Computed values

crystal  space group  theory  calculated least direct gap [eV]
SrLaMnNbO$_{6}$  No. 7  HSE  3.44